First-principles data

With PET-MAD-S 1.6 (machine-learned potential), we obtain for a neutral Ti-on-Pd antisite (next to 10 Pd and 2 Ti) in TiPd7 [Fm-3m] (32-atom cell, Ti-rich) a formation enthalpy of -2.0 eV. Calculations on a neutral vacant Te site (site 2 of 3) in Sb3AsTe3 [C2/m, No. 12] (42-site supercell, all Δμ = 0 relative to the elemental phases) with PET-OMAD-S (machine-learned potential) (remark: doubtful: it includes the strain energy of another functional's geometry) yield a formation enthalpy of 1.5 eV. Calculations on neutral antisite Si on the Ge sublattice in WTaGe2Si2 [P4/mmm, No. 123] (24-site supercell, all Δμ = 0 relative to the elemental phases) with LDA (remark: doubtful: it includes the strain energy of another functional's geometry) yield a formation enthalpy of -0.3 eV. Calculations on a neutral In vacancy (next to 8 In and 4 Sc) in Sc2In3 [P4/m] (30-atom cell, Sc-rich) with r²SCAN yield a formation enthalpy of -0.1 eV. With MACE-MPA-0 (machine-learned potential), we obtain for neutral antisite Nb on the Ni sublattice (site 1 of 2) in NbNi2 intermetallic [P6_3/mmc, No. 194] (Ni-rich limit, 36-atom supercell) a formation enthalpy of 0.8 eV. Calculations on a neutral O vacancy (site 5 of 8) in Sn3GeO8 [Cm] (36-atom cell, from the pure elements) with SCAN+rVV10 (remark: doubtful: it includes the strain energy of another functional's geometry) yield a formation enthalpy of 4.2 eV. Calculations on a neutral Mg-on-Hf antisite in Mg2HfO4 [I41/amd] (28-atom cell, from the pure elements) with HSE06 (remark: doubtful: two programs disagree under PBEsol) yield a formation enthalpy of 8.7 eV. Calculations on neutral antisite Sb on the In sublattice (site 1 of 2) in palladium indium antimonide (Pd12In3Sb) [P4/mmm, No. 123] (32-site supercell, all Δμ = 0 relative to the elemental phases) with HSE06 (remark: doubtful: it includes the strain energy of another functional's geometry) yield a formation enthalpy of -0.2 eV. With r²SCAN, we obtain for a neutral vacant Zr site (site 1 of 3) in zirconium silicide (Zr10Si7) [P-31m, No. 162] (Si-rich limit, 34-atom supercell) a formation enthalpy of 1.8 eV. Calculations on a neutral Sr vacancy (3-fold site) in Sr8PtBi5 [I-4] (28-atom cell, from the pure elements) with PBEsol (remark: doubtful: a reported test of magnetic order or of stability may not show what is said of it) yield a formation enthalpy of 2.5 eV. Calculations on neutral He in an interstitial position in Zn2AcPN4 [I-42m, No. 121] (32-site supercell, all Δμ = 0 relative to the elemental phases) with r²SCAN yield a formation enthalpy of 2.0 eV. Calculations on neutral F in an interstitial position in strontium cadmium oxide (Sr2CdO3) [Immm, No. 71] (30-site supercell, all Δμ = 0 relative to the elemental phases) with r²SCAN yield a formation enthalpy of -1.1 eV.